Computed values

CaIrPtSn4Sr (Amm2) was studied in WC (remark: doubtful: it includes the strain energy of another functional's geometry), where its alloy formation enthalpy from the Amm2 parent compounds Sr2IrPtSn4 and Ca2IrPtSn4 equals 1.537 meV per atom.